Q: What does r2SCAN give for As6 Ca3 Hf2 Y1 [C2/m]?
A: The average QTAIM atomic volume of Ca is 13.8 Å^3, the average QTAIM atomic volume of Y is 15.2 Å^3, the average QTAIM atomic volume of Hf is 14.5 Å^3 and the average QTAIM atomic volume of As is 33.1 Å^3.

Task: estimate the r2SCAN result for Y2W4Al3C3 [C2/c].
Answer: average QTAIM atomic volume of Y 14.2 Å^3, average QTAIM atomic volume of W 17.8 Å^3, average QTAIM atomic volume of Al 15.8 Å^3 and average QTAIM atomic volume of C 10.8 Å^3

Task: estimate the r2SCAN result for PdAuSe4 [C2/m].
Answer: average QTAIM atomic volume of Pd 16.0 Å^3, average QTAIM atomic volume of Au 20.4 Å^3 and average QTAIM atomic volume of Se 22.3 Å^3

Task: estimate the r2SCAN result for MgAg3Ga3 [R-3].
Answer: average QTAIM atomic volume of Mg 6.6 Å^3, average QTAIM atomic volume of Ag 22.7 Å^3 and average QTAIM atomic volume of Ga 19.6 Å^3